DFT results

crystal; system; theory; remark; isotropic ⁷⁵As hyperfine coupling a [MHz]; axial ⁷⁵As hyperfine coupling b (A∥ = a + 2b) [MHz]
cubic gallium monoarsenide; nitrogen-on-arsenic substitution paired with an oxygen-on-arsenic substitution, charge 0, spin 1/2, about Cs symmetry, nucleus: As with 4 Ga at 2.45 to 2.48 Å, 5.65 Å from the atom with the most spin; DFT-HSE06; "this charge is never the stable one; the isotropic part lacks core polarization; in a test radical the isotropic part was over 25% off the all-electron value"; 29.2; 5.45